Calculated properties

The initial uptake of MoO2Cl2 after the inhibitor pivalic acid (100 Pa; a full layer wherever it stays) on bare Mo(110) versus amorphous Si3N4 with 4.3 NH2 and 4.3 NH per nm² (precursor at 10 Pa) was studied in transition-state theory on optB88-vdW//r2SCAN+rVV10 (no better than guessing on published processes) (remark: r2SCAN+rVV10 missed its lab check on sticking probabilities; first steps on ideal surfaces, not a film's selectivity; one patch of a glass that a learned potential made; the limits are for a further step that takes 1 s or no time; the slab has a lower form; this approach missed its lab check on selectivity; uptake on Si3N4 may be too low), where its lower limit of log10 of the uptake-rate ratio Mo(110)/Si3N4 at 250 °C equals 18.7 and its upper limit of the log10 uptake-rate ratio Mo(110)/Si3N4 at 250 °C equals 34.9.